DFT results

cubic perovskite KZnF3 by AFQMC on cohesion (with the RPA's size correction) → AFQMC cohesive energy 3.81 eV per atom, correlation fraction of the cohesive energy (E_coh^corr/E_coh) 27 %
LiBC [P63/mmc] by AFQMC on cohesion (with the RPA's size correction) → AFQMC cohesive energy 5.49 eV per atom, correlation fraction of the cohesive energy (E_coh^corr/E_coh) 27 %